Calculations on MnNiCu2 (I-4m2) with DFT-HSE06 yield a net magnetization of 1.19 μ_B/atom.
With DFT-PBEsol, we obtain for MgCuF4 (P21/c) a net magnetization of 0.17 μ_B/atom.